HISS gives the (001) surface of Mn2Co (I41/amd) (5.2 Å film) (remark: not the ground state; doubtful) an electron work function of 3.92 eV.

DFT (PBEsol) predicts that the tetragonal MgMnCu2S4(100) surface (I-42m, No. 121) (slab thickness = 13.3 Å) has an electron work function of 5.13 eV.

DFT-LDA predicts that the cubic CaMgGa2(110) surface (Fm-3m, No. 225) (slab thickness = 12.2 Å) has an electron work function of 3.30 eV.

r2SCAN meta-GGA predicts that an atomically thin sheet of tantalum(IV) selenide has an electron work function of 5.55 eV.

DFT (PBEsol) gives the tetragonal Nb3Au2(110) surface (I4/mmm, No. 139) (slab thickness = 7.2 Å) an electron work function of 4.70 eV.

mBEEF predicts that the rhombohedral Mo6Cr7(10-11) surface (R-3m, No. 166) (slab thickness = 4.1 Å) (remark: doubtful) has an electron work function of 4.23 eV.

HSE06 hybrid DFT predicts that the (100) surface of SrRh2Sn2 (P4/nmm) (6.8 Å film) has an electron work function of 3.69 eV.

r2SCAN meta-GGA gives the hexagonal V2Fe3Si(10-10) surface (P63/mmc, No. 194) (slab thickness = 12.0 Å) (remark: doubtful) an electron work function of 4.50 eV.

DFT (PBEsol) gives the monoclinic Ba2YS3(010) surface (C2/m, No. 12) (slab thickness = 6.3 Å) an electron work function of 2.73 eV.

HSE06 hybrid DFT predicts that the hexagonal Sc3PtGa5(10-10) surface (P-62m, No. 189) (slab thickness = 11.4 Å) has an electron work function of 3.83 eV.

HSE06 hybrid DFT gives the (11-20) surface of Ba6Pd2Zn (P-31m) (7.9 Å film) an electron work function of 2.20 eV.

HSE06 hybrid DFT predicts that a (100) film of YbAu2Si2 (about 11 Å thick, with Ag for the outermost Au) has an electron work function of 4.35 eV.

r2SCAN meta-GGA predicts that the (11-20) surface of Be6NiZn (R-3m) (3.7 Å film) has an electron work function of 4.96 eV.

HSE06 hybrid DFT predicts that the orthorhombic Hf3ZnO(110) surface (Cmcm, No. 63) (slab thickness = 6.4 Å) has an electron work function of 3.55 eV.

DFT-LDA predicts that a (100) film of SrMgAg (about 8 Å thick (on the ordered crystal's own axes), with Pt for the outermost Ag) has an electron work function of 3.52 eV.

DFT-LDA predicts that the monoclinic Y4CTe2(001) surface (C2/m, No. 12) (slab thickness = 21.8 Å) has an electron work function of 3.14 eV.

optPBE-vdW gives the orthorhombic Sc3CP(110) surface (Cmcm, No. 63) (slab thickness = 13.3 Å) an electron work function of 3.59 eV.

HSE06 hybrid DFT gives a (10-11)-oriented film of PtAg (film thickness ca. 9 Å, Miller–Bravais indices {20-21} in the hexagonal parent, Cu substitution at the outermost Ag positions) an electron work function of 4.65 eV.

HSE06 hybrid DFT gives the hexagonal Zr4RuAlC2(11-20) surface (P-6m2, No. 187) (slab thickness = 8.1 Å) an electron work function of 3.06 eV.

HSE06 hybrid DFT predicts that the tetragonal BaCaSb(101) surface (P4/nmm, No. 129) (slab thickness = 12.9 Å) has an electron work function of 3.15 eV.

DFT (PBEsol) gives the orthorhombic Pb3SeTe2(100) surface (Pmmn, No. 59) (slab thickness = 6.7 Å) an electron work function of 4.48 eV.

vdW-DF predicts that the hexagonal Au2In3(0001) surface (P63/mmc, No. 194) (slab thickness = 6.6 Å) (remark: doubtful: the k-mesh, or the interpolation on it, may be too coarse) has an electron work function of 3.69 eV.

HSE06 hybrid DFT gives the tetragonal Ba2MoO4(001) surface (I4/mmm, No. 139) (slab thickness = 13.5 Å) (remark: doubtful: the cell, or its vacuum, may be too small for this result) an electron work function of 0.94 eV.

r2SCAN meta-GGA predicts that the (10-10) surface of Be2Ru (P63/mmc) (3.7 Å film) has an electron work function of 4.61 eV.